- antifluorite rubidium oxide (Fm-3m): r2SCAN+U+rVV10 theoretical minimum direct band gap 2.49 eV
- HgBO2 (P21/c): r2SCAN+rVV10 density 7.16 g cm⁻³, cohesive energy (E_coh) 4.91 eV atom⁻¹
- BeHAsO4·H2O (P1): r2SCAN+rVV10 density 2.72 g cm⁻³, cohesive energy (E_coh) 4.36 eV atom⁻¹
- C3 Nb2 (R-3m): r2SCAN magnetization M 0.00 μ_B/atom
- Mg1 N1 O2 Ta1 (P-1): HSE06 theoretical Eg 4.42 eV
- Nb1 Se1 Ta1 (P4/nmm): optB86b-vdW density 10.42 g cm⁻³, density of states at the Fermi level 0.603 per eV per atom
- MgMn2ZnGe2 (P4mm): r2SCAN magnetization M 0.00 μ_B/atom
- Be1 I4 Li4 Te1 (P3m1): HSE06 theoretical Eg 3.63 eV
- ScTi2CuB5 (P-3m1): r2SCAN magnetization M 0.00 μ_B/atom
- Co2 Ga1 Rh4 Zn1 (R-3m): r2SCAN atomic volume 13.1 Å3/atom
- Li2(N3)Br (Ibam): PBE magnetization M 0.00 μ_B/atom
- Cs2 I4 Mn1 (Pnma): r2SCAN+U+rVV10 theoretical Eg 3.65 eV